* NaRhSe₂ [R3̄m]: RPA@r2SCAN (remark: doubtful: it includes the strain energy of another functional's geometry) ΔEf -0.82 eV/atom
* CaCuFeGe₂ [I4̄m2], biaxially strained by +2.4% in the (001) plane, cell otherwise fixed: GGA-PBEsol (remark: not the ground state) nearest-neighbor distance averaged over all atoms 2.581 Å, minimum first-shell distance around Ca 3.216 Å, maximum first-shell Ca–neighbour separation r_max 3.296 Å
* La₂MgN₃ [Immm]: r²SCAN near-Fermi-level density of states (DOS, window half-width ≈ 0.2 eV) 0.869 states/eV per atom
* TiPtRu₂ [P2₁/m]: PET-OMat-S (machine-learned potential) (remark: without LO-TO splitting) highest Γ-point phonon frequency 238 1/cm
* ZrFe4Al8 [I4/mmm], at 5 GPa: MACE-MPA-0 (machine-learned potential) VRH shear modulus G 90.15 GPa, E_VRH 225.8 GPa, C11 299.8 GPa, C12 44.07 GPa, C13 84.33 GPa, C33 353.5 GPa
* TaRhCo₂ [P4/mmm], (100)-plane biaxial strain: -2%: LDA near-Fermi-level density of states (DOS, window half-width ≈ 0.2 eV) 0.893 states/eV per atom, Fermi velocity averaged over the Fermi surface 3.027 10⁵ m/s
* Ce₂FeRuSi₂ [P4̄m2]: mBEEF (remark: doubtful) near-Fermi-level density of states (DOS, window half-width ≈ 0.2 eV) 1.176 states/eV per atom, spin polarisation near the Fermi level 42.59 %, highest spin moment of any atom 0.872 Bohr magnetons
* SiGe₈C [R3m]: MACE-MPA-0 (machine-learned potential) compression modulus 68 GPa
* Pd₂NiSn [P4/mmm]: optB86b-vdW volume per atom 15.0 Å³/atom
* B2 LaIn: r2SCAN+rVV10 ΔEf -0.65 eV/atom
* Pb₂BeZnSe₄ [Pmmm]: HSE (remark: doubtful: it includes the strain energy of another functional's geometry) ΔEf -0.25 eV/atom
* Fe₂Ni₉Sn [P4/mmm]: mBEEF net magnetic moment μ 0.96 μ_B/atom
* C18H10Cl2 [P-1], at 6 GPa: r2SCAN+D3(BJ) maximum first-shell H–neighbour separation r_max 1.080 Å, relative volume variation -18.56 %
* Pb₄SnSe₃Te₂ [I4mm], (001)-plane biaxial strain: +1%: HSE calculated Eg (direct) 0.706 eV, strain energy 2.213 meV per atom, mean in-plane normal stress in the tension-positive convention 1.141 GPa
* CsKNH5 [Cm]: SCAN ΔEf -0.29 eV/atom
* Y₃Si₂C₂ [I4/mmm]: HSE volume per atom 17.8 Å³/atom